RaPoO3 [Pm-3m] by HSE06 with spin-orbit coupling -> band gap by HSE06 with spin-orbit coupling 0.97 eV, inversion energy by HSE06 (negative if inverted) -2.37 eV, topological band gap by HSE06 0.97 eV
BaTl2Bi2S2 [R-3m, rhombohedral] by HSE06 with spin-orbit coupling -> band gap by HSE06 with spin-orbit coupling 0.00 eV, topological band gap by HSE06 0.00 eV
joséite-B (Bi4Te2S) by HSE06 with spin-orbit coupling -> band gap by HSE06 with spin-orbit coupling 0.00 eV
PdPtI8 [Pmmm, orthorhombic] by HSE06 with spin-orbit coupling -> band gap by HSE06 with spin-orbit coupling 0.00 eV, inversion energy by HSE06 (negative if inverted) 0.13 eV, topological band gap by HSE06 0.00 eV
cadmium polonide [F-43m, cubic] by HSE06 with spin-orbit coupling -> band gap by HSE06 with spin-orbit coupling 0.00 eV, inversion energy by HSE06 (negative if inverted) -0.75 eV
CaAgBi [Pnma, orthorhombic] by HSE06 with spin-orbit coupling -> band gap by HSE06 with spin-orbit coupling 0.10 eV, inversion energy by HSE06 (negative if inverted) -0.54 eV, topological band gap by HSE06 0.10 eV
BaPb2As2 [R-3m, rhombohedral] by HSE06 with spin-orbit coupling -> band gap by HSE06 with spin-orbit coupling 0.13 eV, inversion energy by HSE06 (negative if inverted) -0.16 eV, topological band gap by HSE06 0.13 eV
SnPo [P-3m1, trigonal] by HSE06 with spin-orbit coupling -> band gap by HSE06 with spin-orbit coupling 0.14 eV, inversion energy by HSE06 (negative if inverted) -0.38 eV, topological band gap by HSE06 0.14 eV
Ta2ReSbS6 [C2/m, monoclinic] by HSE06 with spin-orbit coupling -> band gap by HSE06 with spin-orbit coupling 0.24 eV, topological band gap by HSE06 0.24 eV
Sr2PbLaI3 [P4/mmm] by HSE06 with spin-orbit coupling -> band gap by HSE06 with spin-orbit coupling 0.00 eV, topological band gap by HSE06 0.00 eV
SnTe [R-3m] by HSE06 with spin-orbit coupling -> band gap by HSE06 with spin-orbit coupling 0.00 eV, inversion energy by HSE06 (negative if inverted) -0.07 eV, topological band gap by HSE06 0.00 eV
antiperovskite Y3InC by HSE06 with spin-orbit coupling -> band gap by HSE06 with spin-orbit coupling 0.00 eV, topological band gap by HSE06 0.00 eV
ordered Na0.5Li0.5Pb [R-3m, rhombohedral] by HSE06 with spin-orbit coupling -> band gap by HSE06 with spin-orbit coupling 0.00 eV, topological band gap by HSE06 0.00 eV
CsHgSb [P-6m2] by HSE06 with spin-orbit coupling -> band gap by HSE06 with spin-orbit coupling 0.34 eV
Bi2In2Te2Se3 [R-3m, rhombohedral] by HSE06 with spin-orbit coupling -> band gap by HSE06 with spin-orbit coupling 0.28 eV, inversion energy by HSE06 (negative if inverted) -0.56 eV
PbSnI2 [R-3m] by HSE06 with spin-orbit coupling -> band gap by HSE06 with spin-orbit coupling 0.35 eV, topological band gap by HSE06 0.35 eV
Ba2Sc2Pb2O [I4/mmm, tetragonal] by HSE06 with spin-orbit coupling -> band gap by HSE06 with spin-orbit coupling 0.00 eV
TaMo2SbS6 [C2/m] by HSE06 with spin-orbit coupling -> band gap by HSE06 with spin-orbit coupling 0.27 eV, topological band gap by HSE06 0.27 eV
Na2AuBi [P63/mmc] by HSE06 with spin-orbit coupling -> band gap by HSE06 with spin-orbit coupling 0.63 eV
Na2BaSn [Pmmn, orthorhombic] by HSE06 with spin-orbit coupling -> band gap by HSE06 with spin-orbit coupling 0.16 eV, inversion energy by HSE06 (negative if inverted) 0.48 eV, topological band gap by HSE06 0.00 eV
SrLaTl2As3 [P21/m] by HSE06 with spin-orbit coupling -> band gap by HSE06 with spin-orbit coupling 0.13 eV, inversion energy by HSE06 (negative if inverted) -0.39 eV, topological band gap by HSE06 0.13 eV
InSnTe [R-3m, rhombohedral] by HSE06 with spin-orbit coupling -> band gap by HSE06 with spin-orbit coupling 0.02 eV, inversion energy by HSE06 (negative if inverted) 0.02 eV, topological band gap by HSE06 0.00 eV
Li2NiAt6 [P-31m, trigonal] by HSE06 with spin-orbit coupling -> band gap by HSE06 with spin-orbit coupling 0.00 eV, inversion energy by HSE06 (negative if inverted) -0.14 eV
bismuth telluroiodide [P-3m1, trigonal] by HSE06 with spin-orbit coupling -> band gap by HSE06 with spin-orbit coupling 0.06 eV, inversion energy by HSE06 (negative if inverted) 0.06 eV, topological band gap by HSE06 0.00 eV
SrScSbTe [P4/mmm, tetragonal] by HSE06 with spin-orbit coupling -> band gap by HSE06 with spin-orbit coupling 0.00 eV, inversion energy by HSE06 (negative if inverted) -0.12 eV, topological band gap by HSE06 0.00 eV
platinum(IV) iodide [Cmmm, orthorhombic] by HSE06 with spin-orbit coupling -> band gap by HSE06 with spin-orbit coupling 0.00 eV, inversion energy by HSE06 (negative if inverted) 0.32 eV, topological band gap by HSE06 0.00 eV
YPtAs [F-43m, cubic] by HSE06 with spin-orbit coupling -> band gap by HSE06 with spin-orbit coupling 0.25 eV, inversion energy by HSE06 (negative if inverted) -1.14 eV
Li3LaBi2 [P-3m1, trigonal] by HSE06 with spin-orbit coupling -> band gap by HSE06 with spin-orbit coupling 0.00 eV, inversion energy by HSE06 (negative if inverted) 0.58 eV, topological band gap by HSE06 0.00 eV
BaGa2H2 [P-3m1, trigonal] by HSE06 with spin-orbit coupling -> band gap by HSE06 with spin-orbit coupling 0.00 eV, inversion energy by HSE06 (negative if inverted) 0.18 eV, topological band gap by HSE06 0.00 eV
YHI [R-3m] by HSE06 with spin-orbit coupling -> band gap by HSE06 with spin-orbit coupling 0.00 eV
Hg2Sb2HBr [R3m, rhombohedral] by HSE06 with spin-orbit coupling -> band gap by HSE06 with spin-orbit coupling 0.40 eV
Ta3SbS4Cl2 [C2/m] by HSE06 with spin-orbit coupling -> band gap by HSE06 with spin-orbit coupling 0.19 eV, topological band gap by HSE06 0.19 eV